DFT results

Within r2SCAN, LuNiH3 in Cmcm (remark: the magnetic order is undecided) is found to have a largest atomic magnetic moment of 0.59 Bohr magnetons, a saturation magnetisation μ_0M_s of 0.20 T, a Fermi-level spin polarization magnitude of 43 % and an energy of the lowest non-ferromagnetic order relative to the ferromagnetic state of 1 meV per magnetic atom.
Within r²SCAN+rVV10, Li2Ba2ZnAs4 in Ibam is found to have a crystal density of 5.13 g cm⁻³, an E_hull (compound itself excluded from the hull) of 44 meV/atom and an E_coh of 3.34 eV per atom.
Within r²SCAN+rVV10, HS2O4Cl3 in P-1 is found to have a crystal density of 2.23 g cm⁻³, an E_hull (compound itself excluded from the hull) of 123 meV/atom and an E_coh of 3.19 eV per atom.
K2NaMnBr6 in P21/c was studied in r²SCAN+U, where its largest atomic magnetic moment equals 4.06 Bohr magnetons, its saturation magnetisation μ_0M_s equals 0.15 T and its energy of the lowest non-ferromagnetic order relative to the ferromagnetic state equals 2 meV per magnetic atom.